rhombohedral BN, 2D slab, number of layers: 3 by rev-vdW-DF2 → cleavage energy 0.4 J/m^2
GeSi2N4 (P21/m), In substituting for Ge, 1 in 4 by DFT-PBE (remark: doubtful: the moment doesn't fit the electron count, so bands are partly filled on this k-mesh) → calculated largest Eg near the Fermi energy 3.341 eV, calculated electronic gap between occupied and empty levels 0.000 eV
(010) orthorhombic N₅Sc₃Y₂ surface (Immm), d_slab = 9.4 Å by MACE-MPA-0 (machine-learned potential) → surface energy σ 1.2 J/m^2
zinc-blende CdTe (F-43m) by DFT (LDA) → calculated minimum direct band gap 0.351 eV; vs experimental value: band gap = 1.5 eV (bulk)